Crystal; Space group; Case; Theory; Remark; Result
hydrogenated amorphous silicon carbide (SiC:H) with 42% H (modelled as Si40C44H60); -; reaction Si-H + HF → Si-F + H2 of one molecule with one Si-H bond, at one 1.48 Å bond picked as typical, with the attacked Si bonded to 1 H and 3 C, and the leaving H to 1 Si; r2SCAN+rVV10; "this method missed its lab check on reaction energies; the glass is a bond-switching model"; "free energy of reaction (each gas at 1 bar, with the by-product removed to the gas, 25 °C) -1.35 eV; free energy of reaction (each gas at 1 bar, with the by-product removed to the gas, 400 °C) -1.26 eV; free energy of reaction (each gas at 1 bar, with the by-product removed to the gas, 900 °C) -1.17 eV"
gas-phase reaction InBr3(SMe2) → InBr3 + Me2S; -; -; a collision-limit estimate on ωB97M-V//PBE0-D3(BJ); not checked against measurements; "log10 of an upper bound on the high-pressure rate constant in s⁻¹ (200 °C) 6.6; log10 of an upper bound on the high-pressure rate constant in s⁻¹ (300 °C) 8.6; log10 of an upper bound on the high-pressure rate constant in s⁻¹ (400 °C) 10.0"
surface dissociation step CH₃C(C)CH₃* + * → CH₃C(C)CH₂* + H* on Al/Ni-terminated NiAl(110); -; -; RPBE//rev-vdW-DF2; not checked against measurements; reaction energy (each species adsorbed separately) 0.68 eV
a-Al₂O₃ with a surface OH coverage of 7.2 per nm²; -; "reaction O-H* + GaCl3 → O-GaCl2* + HCl at a full inhibitor layer of (dimethylamino)trimethylsilane (bound by SiMe3(NMe2) + H* → SiC3H9* + C2H7N; 2.7 per nm²), surface cell area 1.11 nm²"; optB88-vdW//r2SCAN+rVV10; "not checked against measurements; one patch of a glass that a learned potential made; the slab has a lower form"; "transition-state energy (relative to the separated reactants) -0.07 eV; activation barrier (from the adsorbed state) 1.20 eV; shift of the transition-state energy by the inhibitor (inhibited less uninhibited surface, each at its best site) 0.72 eV; reaction energy (from the separated reactants to the adsorbed products) -0.54 eV; reaction energy (from the separated reactants to the separated products) -0.16 eV"
amorphous indium zinc oxide (2:1 In:Zn) with one O replaced by Cl; -; mean of the values at the individual sites; DD-PBE0; "a learned potential made the glass; not checked against measurements"; reaction energy of filling the O vacancy (negative if favourable) (from ½Cl2, charge +2 when empty and +1 when filled, Fermi level at the conduction band minimum) -1.58 eV
intact Si–O bond near the amorphous La₂O₃/amorphous SiO₂ interface; -; 2.7 Å into the amorphous SiO2 from interface 1, total charge 0, reaction: Si-O + H2O → Si-OH + H-O; r2SCAN+rVV10; "one path at one site in one model; more than one step, with one saddle converged; not checked against measurements"; energy of the transition state relative to the neutral site alone and H2O in the gas 0.50 eV
cubic BAs; F-43m; vacancy of B next to interstitial H, charge -2, atom: As with 3 B at 2.07 Å, 2.0 Å from the defect; r2SCAN ΔSCF; such values missed their lab check; "core-level As 3d binding-energy shift (relative to the perfect crystal) -2.15 eV; initial-state part of the As 3d shift (relative to the perfect crystal) -2.12 eV; final-state (screening) part of the As 3d shift (relative to the perfect crystal) -0.03 eV"
gas-phase dissociative electron attachment e⁻ + Hdmap → dmap⁻ + H; -; parent molecule: 1-dimethylamino-2-propanol, dmap: 1-dimethylamino-2-propoxyl radical; ωB97M-V//ωB97X-D3(BJ); not checked against measurements; thermochemical threshold energy at 0 K 2.64 eV
gas-phase reaction SnCl3(NEtMe) → SnCl2(NEtMe) + Cl; -; -; r2SCAN-D4//PBE0-D3(BJ); -; bond dissociation enthalpy at 298 K 309.9 kJ/mol
atomic N adsorbed on Ir(111) precovered with 9.7 O per nm²; -; 1.03 nm² cell; RPBE//rev-vdW-DF2; "the same calculation in rev-vdW-DF2 missed its lab check on clean surfaces; the layer rearranges into a higher form than its reference, and a lower one may exist; the search may have missed a lower arrangement of the layer"; "formation energy (against NH3(g) and H2(g)) 2.43 eV; change in adsorption energy from the clean surface (positive if weaker) 1.52 eV"
Ge–O bond cleavage in Ge(OH)₃-OSi(OH)₃ (a cluster model of SiGe oxide) by aqueous HF₂⁻; -; explicit solvation by 3 further H2O, 1 mol dm⁻³ etchant, associative mechanism as an alternative to the lowest route found; ωB97M-V/C-PCM//B3LYP-D4; "this method missed its lab check; the vibrations don't confirm a saddle"; Gibbs energy barrier at 25 °C (largest rise from the reactants or any minimum reached first) 32.2 kJ/mol
gaseous TaF4(py); -; name: tetrafluoro(pyridine)tantalum; ωB97M-V//ωB97X-D3(BJ); not checked against measurements; adiabatic ionization energy 6.05 eV
gas-phase reaction HfF2Cl2 → HfF2Cl + Cl; -; -; ωB97M-V//PBE0-D3(BJ); not checked against measurements; "bond dissociation enthalpy at 298 K 509.6 kJ/mol; Gibbs energy of reaction at 298 K and 1 bar 468 kJ/mol; Gibbs energy of reaction at 500 K and 1 bar 441 kJ/mol; Gibbs energy of reaction at 700 K and 1 bar 413 kJ/mol"
gaseous Cr(PF3)3; -; name: tris(trifluorophosphine)chromium; ωB97X-D3(BJ); a ground state's spin is unsure; zero-point energy 0.840 eV
adsorbate-free CoSi₂(111) cut to expose an intact Si-Co-Si sandwich layer; -; "surface Si atom (bonded to 3 Co and 3 Si, and to O of the adsorbate; 0.1 Å below the adsorbate-free surface's top heavy atom) beside reacted EtCOOH (split into C3H5O (on Co and Si) and OH (on Si)), adsorbed at a surface density of 0.91 × 10¹⁴ per cm²"; RPBE ΔSCF on r2SCAN+rVV10 geometries; "its lab check passed, but had no case like this; other products may be lower"; "core-level Si 2p3/2 binding energy (from the Fermi level, calibrated to one measured line) 99.78 eV; core-level Si 2p3/2 binding-energy shift (relative to the substrate's own line) 0.29 eV"
gaseous CrO2(NH2)2; -; name: diamidodioxochromium; r2SCAN-D4//ωB97X-D3(BJ); "not checked against measurements; the double hybrid and the other functionals disagree; a structure keeps a stray imaginary mode"; "vertical ionization energy 9.19 eV; adiabatic ionization energy 9.04 eV; vertical electron affinity 0.73 eV; adiabatic electron affinity 1.75 eV"